First-principles data

Q: What does r2SCAN+rVV10 give for C40H20F8N4O8 (space group P-1, no. 2)?
A: The energy above the hull (EAH) is 297 meV per atom, the E_coh is 5.44 eV/atom and the theoretical density is 1.76 g/cc.

Q: What does DFT-r2SCAN give for InPtDy (space group P-62m, no. 189)?
A: The reflectance at 450 nm is 50 %, the reflectance at 550 nm is 50 %, the reflectance at 633 nm is 49 % and the reflectance at 650 nm is 48 %.

Q: What does r2SCAN shifted to the HSE06 gap give for LiNa2RbH4 (space group Cmcm, no. 63)?
A: The optical absorption edge at 1 μm⁻¹ (direct transitions only) is 4.86 eV, the calculated E_onset − Eg is 0.15 eV, the optical absorption edge at 10 μm⁻¹ (direct transitions only) is 5.39 eV, the 589 nm absorption coefficient due to k-conserving transitions is 0.00 per μm and the η_max of an ideal 0.5 μm thick solar cell (direct transitions only) is 0.0 %.

Q: What does r2SCAN+U give for PuLi2O4 (space group Pnma, no. 62)?
A: The average Bader volume of Li is 3.1 Å^3, the average Bader volume of Pu is 13.9 Å^3 and the average Bader volume of O is 14.9 Å^3.